Simulation summary

amorphous Si78H22 at 2.096 g/cm³ | r2SCAN with HSE06's shift (remark: a learned potential made the glass; this method failed a lab check: refractive index) | refractive index at 633 nm 3.727
melt-quenched amorphous Si0.52Zn0.22Ca0.16P0.1O1.67 | r2SCAN+rVV10 (remark: a learned potential made the glass) | density 3.002 g/cm³ | Young's modulus 66.2 GPa | mean coordination of the cations 4.36 | mean bond length 1.858 Å | formation energy -2.76 eV/atom